Calculated properties

gas-phase dissociative electron attachment e⁻ + Hf(NMe2)2(OiPr) → Hf(NMe2)(OiPr)⁻ + NMe2; PBE0-D3(BJ)//ωB97X-D3(BJ) (remark: not checked against measurements); minimum energy thermochemically required for the reaction at 0 K: 3.57 eV
ion-pair production in the gas phase (e + CoF$_2$Cl → CoF$_2$⁺ + Cl⁻ + e); B2GP-PLYP-D3(BJ)//ωB97X-D3(BJ) (remark: not checked against measurements); minimum energy thermochemically required for the reaction at 0 K: 9.54 eV
BH$_3$* on Ir(111); detailed balance with unit sticking on RPBE//rev-vdW-DF2 (remark: the same calculation in rev-vdW-DF2 missed its lab check on binding energies); log10 of the desorption rate constant in s⁻¹ at 200 °C: -6.5; log10 of the desorption rate constant in s⁻¹ at 300 °C: -2.4; log10 of the desorption rate constant in s⁻¹ at 400 °C: 0.4
β-Si3N4(0001) with 6.0 NH2 and 6.0 NH per nm², Hf atom (in Cl4H5HfN3Ta; bonded to 3 N, and to 4 N of the surface) of the adsorbed product of the step Hf-N-H* + TaCl5 → Hf-N-TaCl4* + HCl (earlier: HfCl4 binds at N-H and loses Cl as HCl, then NH3 replaces the grafted group's Cl with NH2, releasing HCl (three times)), coverage 0.67 per nm²; r2SCAN on r2SCAN+rVV10 geometries (remark: the product may have lower forms); ground-state QTAIM charge of Hf: 2.48 e; net Bader charge of the core-ionized hafnium atom, core-hole charge included: 2.52 e; Bader electron gain ΔN of the adsorbate in response to core ionization (overestimates the transferred charge): 0.48
dissociation of adsorbed NH$_3$ into adsorbed NH$_2$ and H on (CH$_3$)$_3$CN-precovered Mo(110) (1.7 (CH$_3$)$_3$CN per nm²), lateral cell area: 1.75 nm²; optB88-vdW//rev-vdW-DF2 (remark: the same calculation in rev-vdW-DF2 missed its lab check on clean surfaces' barriers; the clean surface's cell may differ in width); ΔE$_a$,app (covered − clean), with gas-phase reference states: 0.00 eV
C15 KBi$_2$, crystal structure from r2SCAN; r2SCAN with spin–orbit coupling + Boltzmann transport with a constant mean free path (remark: the same calculation in r2SCAN missed its lab check; without dispersion, so weakly bound layers or chains may lie too far apart); apparent charge-carrier density from the modulus of the mean Hall constant at 295 K: 2.02 ×10²² cm⁻³; μ$_H$/λ at 295 K (mean free path λ in nm): 1.48 cm² V⁻¹ s⁻¹
4H-SiC (P63mc) doped with 7.6×10²⁰ cm⁻³ As (1.56% of the C sublattice), uncharged dopants in a regular array, each on a hexagonal site next to 4 silicon atoms, r2SCAN lattice as before doping, 3m symmetry at the dopant, SOC ignored; TASK on r2SCAN geometries (remark: the same calculation in HSE06 missed its lab check; another form is close in energy, and other methods may prefer it); calculated shift in band-gap energy when the undoped host is given as many electrons, balanced by a uniform positive background charge: -0.020 eV; Drude effective mass of the pure host with as many conduction electrons on a homogeneous positive background: 0.407 mₑ; bare plasma frequency ω$_p$ of the dopant-free host with equally many electrons in jellium: 1.60 eV
Cl_O in amorphous In-Ga-Zn-O (In:Ga:Zn = 2:3:1), host O site with Ga/Zn/In/In neighbours originally at 1.86/2.05/2.10/2.30 Å; HSE06 hybrid DFT (remark: a learned potential made the glass; not checked against measurements; one site in one model; the ion has left its site, so it's more like an interstitial near a neutral vacancy); (1+/1−) defect level below the bottom of the conduction band: -0.40 eV
Si$_{0.5}$Ge$_{0.5}$(001) 2×1 surface with spectator H adatoms away from the reaction site, reaction Si2H6(g) → SiH3* + SiH3* (dissociative adsorption) at the two atoms of one dimer (bare Si and bare Si), lateral cell area of 2.46 nm²; transition-state theory on RPBE//r2SCAN+rVV10 (remark: r2SCAN+rVV10 missed its lab check on barriers; one random arrangement of the alloy); log10 r (r in s⁻¹ per free site), from the gas phase at 1 Torr and 400 °C: -5.1; log10 r (r in s⁻¹ per free site), from the gas phase at 1 Torr and 600 °C: -3.5; log10 r (r in s⁻¹ per free site), from the gas phase at 1 Torr and 800 °C: -2.5; log10 r (r in s⁻¹ per free site), from the gas phase at 1 Torr and 1000 °C: -1.7
α-AlF$_3$(11$\bar{2}$0) surface, reaction Al* + 3 F* + 3 CH4(g) → Al vacancy + Al(CH3)3(g) + 3 HF(g) at a top Al atom (originally bonded to 5 F), A = 1.39 nm² per surface cell; HSE06-D3(BJ)//r2SCAN+rVV10 (remark: r2SCAN+rVV10 missed its lab check on which materials etch); net reaction energy per atom removed: 9.48 eV
Al$_2$Lu in Fd$\bar{3}$m, cubic, Cl substitutional on Lu (ClLu); PBEsol + defect scattering theory (remark: not checked against measurements); specific residual resistivity (dilute limit): 32.2 μΩ cm per at.%
the reactant complex of the gas-phase protolysis SnCl2 + HCOOH → Sn(HCOO)Cl + HCl, singlet; PBE0-D3(BJ)//ωB97X-D3(BJ) (remark: not checked against measurements); H − H(separated reactants) at 298 K: -81.0 kJ/mol
Li-Ti co-doped wurtzite GaN with 12.5% Li and 25% Ti on the cation sites, zero external stress, random alloy modelled by one Ga$_{30}$Ti$_{12}$Li$_6$N$_{48}$ SQS; DFT-LDA (remark: not checked against measurements; functionals disagree widely); electromechanical coupling coefficient k_t²: 6.5 %
aqueous Si etch reaction in which water assisted by NH2(CH2)2NH2 splits the Si-Si bond of the model cluster Si(SiH$_3$)F$_2$-SiH$_3$, explicit solvation by 3 further H2O, 1 mol dm⁻³ etchant, by an associative mechanism; LC-ωPBE-D3(BJ)/SMD//B3LYP-D4 (remark: this method missed its lab check; in ωB97M-V/SMD it lies below a neighboring minimum, so is no barrier from that side); Gibbs free energy of the second transition state (H transfer) relative to the separated reactants at 25 °C: -23.0 kJ/mol
a (110) superlattice of perovskite SrTiO3 and SrZrO3, 1 and 1 cation planes in turn, stress-free, space group P21, pseudocubic axes a ≤ b; DFT (PBEsol) (remark: the same calculation in PBEsol on the r2SCAN+rVV10 structure missed its lab check); electronic contribution to the permittivity along a: 5.17; high-frequency relative permittivity ε$_∞$ in the b direction: 5.20; ε$_∞$ along c: 4.84
an isolated pair of neutral Co and Os atoms, lowest electronic state found, relative to the separate atoms; scalar-relativistic PBE0 (remark: not checked against measurements); pair potential V(r) at r = 0.8 Å: 400.4 eV; pair potential V(r) at r = 0.9 Å: 230.7 eV